Simulation summary

Within r²SCAN+rVV10 with HSE06 band edges, the Mo (110) (Im3̄m)/InGaSb₂ (100) (P4̄m2) [zincblende (110)] interface (remark: this method failed a lab check: a barrier's change between two metals on one substrate) is found to have an n-SBH of -0.23 eV and a p-SBH of 0.34 eV. ZrW2 on 3C-SiC(110) was studied in r²SCAN with HSE06 band edges (remark: this method failed its lab check), where its n-SBH equals 0.73 eV and its p-SBH equals 1.49 eV. 3C-SiC (001) covered by MgY was studied in r²SCAN with HSE06 band edges (remark: this method failed its lab check), where its n-SBH equals 0.30 eV and its p-SBH equals 1.92 eV. GaN (101̄0) covered by GdSi was studied in r²SCAN with HSE06 band edges (remark: this method failed its lab check; 4f levels left out), where its n-SBH equals 0.81 eV and its p-SBH equals 2.34 eV. Within r²SCAN with HSE06 band edges, 3C-SiC (001) covered by Pd (remark: this method failed its lab check) is found to have an n-SBH of 0.82 eV and a p-SBH of 1.40 eV. Measurements on Pd on SiC (3C) find a Schottky barrier for electrons of 0.92 eV (film, (100) face, grown on Si, C-V). the CoPt (100) (P4/mmm)/GeSe (001) (Pnma) interface was studied in r²SCAN+rVV10 with HSE06 band edges (remark: this method failed a lab check: a barrier's change between two metals on one substrate), where its n-SBH equals 0.96 eV and its p-SBH equals 0.37 eV. Within r²SCAN with HSE06 band edges, AlGaAs₂ (001) covered by PdPb₂ (remark: this method failed its lab check) is found to have an n-SBH of 1.09 eV and a p-SBH of 0.65 eV. the YPd₃ (110) (Pm3̄m)/AgInS₂ (110) (I4̄2d) interface was studied in r²SCAN+rVV10 with HSE06 band edges (remark: this method failed a lab check: a barrier's change between two metals on one substrate), where its n-SBH equals 0.18 eV and its p-SBH equals 1.27 eV.